## gaseous SbMe2, name: dimethylantimony
binary-encounter-Bethe (BEB) theory on Hartree-Fock orbitals with an ωB97M-V threshold results
remark: not checked against measurements
total cross section for ionization by electron impact at 50 eV: 10.9 Å²
total cross section for ionization by electron impact at 70 eV: 11.0 Å²
total cross section for ionization by electron impact at 100 eV: 10.3 Å²
total cross section for ionization by electron impact at 200 eV: 7.68 Å²
total cross section for ionization by electron impact at 500 eV: 4.31 Å²
total cross section for ionization by electron impact at 1000 eV: 2.56 Å²

## solid Y₂O₃ [Ia-3], etch reaction 1/2 Y2O3(s) + 3 HCl(g) + pyridine(g) → YCl3(py)(g) + 1.5 H2O(g) (py = pyridine)
r2SCAN+rVV10 results
overall energy of reaction per atom etched: -0.45 eV